Relaxed structures from a DFT study of a free-standing (111) film of 5 cation layers cut from cubic (Fm-3m) HfO2; with 2 × (O replaced by NH) on each face per 44 Å² cell

They can include metastable forms, forms that only their symmetry keeps from distorting, and reference structures, such as a clean host or a free molecule. Many lattices were held, and may come from another functional. Learned potentials proposed many of the starting structures, and made any amorphous part.

A film (4 H, 20 Hf, 4 N and 36 O atoms), relaxed in r2SCAN+rVV10:
64
Lattice="7.1274 0 0 3.5637 6.1725 0 0 0 30.2" pbc="T T F"
H 2.287 2.758 7.003
H 1.953 1.182 7.12
N 2.06 2.027 7.673
O 4.984 0.855 8.209
O 3.734 4.121 8.369
O 7.394 4.411 8.436
O 0.431 0.318 9.042
Hf 9.251 5.337 8.984
Hf 3.817 2.148 9.199
Hf 7.523 2.345 9.185
Hf 5.489 4.977 9.245
N 5.66 2.993 9.796
O 3.083 0.339 10.1
O 1.973 3.242 10.09
O 9.218 5.88 10.935
O 4.892 4.934 11.285
O 7.338 1.862 11.391
O 3.804 2.281 11.512
Hf 5.677 3.055 11.915
Hf 3.845 0.121 11.989
Hf 1.905 2.924 12.149
O 7.41 4.284 12.121
Hf 3.664 6.164 12.287
O 2.05 0.888 12.805
O 5.436 1.095 13.049
O 2.963 4.363 13.152
O 5.527 3.755 13.95
O 8.323 2.738 14.265
O 7.206 5.912 14.388
O 0.181 0.149 14.459
Hf 2.031 0.941 14.965
Hf 3.788 4.153 15.02
Hf 5.358 0.782 15.103
O 3.743 2.143 15.126
Hf 7.123 4.011 15.228
O 9.088 4.94 15.774
O 6.415 2.207 16.142
O 5.335 5.175 16.065
O 1.86 1.618 16.948
O 4.668 0.602 17.244
O 3.547 3.778 17.358
O 7.213 4.167 17.43
Hf 9.052 4.986 17.939
Hf 7.246 2.022 18.019
O 0.077 0.01 18.124
Hf 5.261 4.829 18.102
Hf 3.477 1.874 18.195
O 5.419 2.808 18.772
O 2.809 0.049 19.105
O 8.809 3.06 19.062
O 8.869 5.61 19.954
O 4.614 4.67 20.215
O 7.02 1.712 20.303
O 3.557 2.022 20.334
Hf 5.384 2.833 20.897
Hf 7.087 6.096 21.023
Hf 1.679 2.739 21.074
Hf 10.481 5.92 21.197
O 7.025 4.049 21.502
O 1.737 0.771 21.821
N 5.183 0.933 22.129
N 2.898 4.072 22.215
H 5.002 0.999 23.132
H 2.624 4.143 23.197

A film (4 H, 20 Hf, 4 N and 36 O atoms), relaxed in r2SCAN+rVV10:
64
Lattice="7.1274 0 0 3.5637 6.1725 0 0 0 29.9" pbc="T T F"
H 1.878 1.164 7.003
H 3.436 4.135 7.126
N 1.861 1.107 8.022
N 3.516 4.17 8.145
O 7.291 4.201 8.305
O 5.364 0.985 8.392
Hf 8.928 5.185 9.047
Hf 3.621 2.083 9.119
Hf 7.191 2.093 9.135
Hf 5.393 5.2 9.093
O 5.427 3.186 9.698
O 0.251 0.121 9.855
O 3.424 0.076 9.924
O 1.802 2.967 9.944
O 9.026 5.244 11.094
O 3.761 2.149 11.235
O 7.007 2.06 11.331
O 5.302 5.062 11.39
Hf 0.022 0.016 12.009
Hf 3.585 0.024 12.008
Hf 1.812 3.107 12.013
Hf 5.381 3.118 12.004
O 1.891 1.119 12.583
O 7.339 4.225 12.691
O 5.285 0.9 12.869
O 3.405 4.124 12.851
O 0.179 0.083 14.137
O 5.467 3.181 14.065
O 6.955 6.117 14.323
O 8.788 2.983 14.357
Hf 5.341 1.024 14.944
Hf 3.554 4.121 14.949
Hf 1.776 1.031 14.981
Hf 7.118 4.115 14.961
O 9.014 5.221 15.542
O 3.727 2.144 15.602
O 6.931 2.002 15.817
O 5.207 5.01 15.836
O 1.869 1.095 17.042
O 7.25 4.172 17.066
O 5.168 0.908 17.297
O 3.354 4.019 17.272
Hf 3.52 2.037 17.897
Hf 7.072 2.035 17.916
Hf 5.295 5.113 17.919
Hf 8.861 5.119 17.912
O 5.406 3.133 18.515
O 0.091 0.048 18.551
O 8.727 2.96 18.784
O 6.919 6.078 18.772
O 3.63 2.086 19.981
O 8.953 5.181 19.975
O 6.873 1.927 20.15
O 5.113 4.999 20.167
Hf 5.244 3.029 20.829
Hf 8.816 3.037 20.842
Hf 7.037 6.122 20.835
Hf 10.6 6.124 20.808
O 1.773 1.031 21.523
O 7.133 4.116 21.538
N 5.168 0.923 21.88
N 3.377 4.014 21.874
H 5.097 0.86 22.897
H 3.287 3.984 22.891
